{"formula": "vacancy on the W sublattice at the Si/W-terminated (103) facet of WSi2 (C11b)", "case": "bulk-terminated surface", "xc": "DFT (r2SCAN)", "remark": "this method missed its lab check on pure metals' adatoms; a lower path may exist; may not be converged with the cell's size; uses lower magnetic states in which it wasn't relaxed; this ideal face wouldn't be stable in equilibrium", "migration barrier (along [010]) [eV]": 2.84}